Formula & Space group & System & Theory & ΔE$_f$ [eV] \\
\hline
α-MoO3 & Pnma & neutral Mo vacancy, Mo-rich & r2SCAN+rVV10 & 11.72 \\
strontium copper oxide Sr$_3$Cu$_2$O$_5$ & Immm & neutral vacancy on the copper sublattice, Cu-rich & r²SCAN & 1.77 \\
calcium tungsten oxide Ca$_3$WO$_6$ & P2$_1$/c & neutral vacancy on the oxygen sublattice, site 4e at 0.26 0.73 0.43, O-rich & r²SCAN & 6.40 \\
Zr$_6$CoGa$_2$ intermetallic & P$\bar{6}$2m & neutral vacancy on the zirconium sublattice, site 3f at 0.4 0 0, Zr-rich & r²SCAN & 2.97 \\
barium chromium oxide Ba$_2$CrO$_4$ & Pnma & neutral vacancy on the chromium sublattice, Cr-rich & r2SCAN+U & 6.55 \\
Na$_2$Th(PO$_4$)$_2$ & C2/c & neutral vacancy on the oxygen sublattice, site 8f at 0.21 0.37 0.25, O-rich & r²SCAN & 4.67 \\
Sc$_2$CoIn intermetallic & P4/mmm & neutral vacancy on the cobalt sublattice, Co-rich & r²SCAN & 1.32 \\
SbTe & P$\bar{3}$m1 & neutral vacancy on the tellurium sublattice, site 2d at 1/3 2/3 0.06, Te-rich & r2SCAN+rVV10 & 1.57 \\